DFT results

Within optB88-vdW//rev-vdW-DF2, Mo(PF₃)₅* → Mo(PF₃)₄* + PF₃* on Si-terminated Mo₅Si₃(110) (remark: the same calculation in rev-vdW-DF2 missed its lab check) is found to have an intrinsic activation energy of the surface step, from the adsorbed reactant of 0.52 eV.

the reaction TiCpCl3* → TiCl3* + (Cp)* on Si/Ti-terminated C54-TiSi2(131) (axes a < b < c) was studied in r2SCAN+rVV10//rev-vdW-DF2 (remark: the same calculation in rev-vdW-DF2 missed its lab check; it probably has a faster way to split; DFT didn't follow the whole path), where its intrinsic activation energy of the surface step, from the adsorbed reactant equals 1.20 eV and its apparent activation energy relative to the gas-phase reactant equals -1.71 eV.

Within rev-vdW-DF2, the reaction Hf(CH3)* → Hf* + CH3* on Si-terminated HfSi(210) (axes b < c < a) (remark: this method missed its lab check) is found to have an intrinsic activation energy of the surface step, from the adsorbed reactant of 1.40 eV.

the reaction cyclo[CCHCHCHCH]* → CHCHCHCHC* on Al/Cu-terminated η2-CuAl(001) (axes b < c < a) was studied in rev-vdW-DF2 (remark: this method missed its lab check), where its intrinsic activation energy of the surface step, from the adsorbed reactant equals 2.42 eV.